First-principles data

Calculations on BaTa2As2O11 (R-3m) with HSE06 hybrid DFT yield a calculated largest spacing between adjacent energy levels near the Fermi level of 4.434 eV and a calculated E<sub>gap</sub> (HOMO-LUMO) of 4.434 eV.

With r2SCAN meta-GGA, we obtain for Mg<sub>2</sub>ZnSSe<sub>2</sub> (Cmc2<sub>1</sub>, No. 36) a calculated largest spacing between adjacent energy levels near the Fermi level of 3.132 eV and a calculated E<sub>gap</sub> (HOMO-LUMO) of 3.132 eV.